Simulation summary

Q: What does PBE0-D3(BJ)//ωB97X-D3(BJ) give for the gas-phase dissociative ionization e⁻ + GaH2Et → GaHEt⁺ + H + 2 e⁻ (remark: not checked against measurements)?
A: The thermochemical onset at 0 K is 9.59 eV.

Task: estimate the rev-vdW-DF2 result for CH3C(CH2)CH3 adsorbed on Mo(110) (remark: this method missed its lab check on binding energies).
Answer: harmonic Gibbs free energy of adsorption at 10 Pa and 200 °C -0.33 eV, harmonic Gibbs free energy of adsorption at 10 Pa and 300 °C -0.06 eV and harmonic Gibbs free energy of adsorption at 10 Pa and 400 °C 0.21 eV

Task: estimate the transition-state theory on r2SCAN+rVV10 result for the reaction OH* + OctSH → C8H17S* + H2O (OctSH = 1-octanethiol) on methylated amorphous SiO2 (a model of SiOCH), with 2.8 Si-CH3 and 1.4 OH per nm² (2.90 nm² cell, gas at 10 Pa) (remark: this method missed its lab check on sticking probabilities; one patch of a glass that a learned potential made; the slab may have a lower form).
Answer: log10(r_net / s⁻¹) per site at 150 °C, competing reactions neglected -12.0, log10(r_net / s⁻¹) per site at 250 °C, competing reactions neglected -10.4, log10(r_net / s⁻¹) per site at 350 °C, competing reactions neglected -9.3 and log10(r_net / s⁻¹) per site at 450 °C, competing reactions neglected -8.5

Q: What does ωB97M-V//r2SCAN+rVV10 give for the reaction O-H* + Hf(NMe2)4 → O-Hf(NMe2)3* + HNMe2 (Hf(NMe2)4 = tetrakis(dimethylamido)hafnium) at a full inhibitor layer of (dimethylamino)trimethylsilane (bound by SiMe3(NMe2) + H* → SiC3H9* + C2H7N; 3.9 per nm²), less one molecule per cell, on a-Ta2O5 (4.7 OH/nm²) (surface cell area 1.27 nm²) (remark: not checked against measurements; one patch of a glass that a learned potential made; the slab has a lower form)?
A: The reaction energy with the products still adsorbed, referenced to the separated reactants is -1.19 eV and the energy of the separated products relative to the separated reactants is -1.11 eV.